{"compound": "ordered SnMg0.25Cd0.75O2", "system": "ultrathin sheet", "method": "MACE-MPA-0+D3(BJ) (machine-learned potential)", "remark": "doubtful: the cell and its end members may not have kept one structure", "E_mix (reference: SnCdO2 and SnMgO2 sheets of the same type) [meV/atom]": -2.263}
{"compound": "Sn2MgCdO4", "system": "sheet", "method": "WC", "remark": "doubtful: it includes the strain energy of another functional's geometry", "E_mix (reference: SnCdO2 and SnMgO2 sheets of the same type) [meV/atom]": 3.199}
{"compound": "ordered SnMg0.75Cd0.25O2", "system": "ultrathin sheet", "method": "r2SCAN", "remark": "doubtful: it includes the strain energy of another functional's geometry", "E_mix (reference: SnCdO2 and SnMgO2 sheets of the same type) [meV/atom]": 2.497}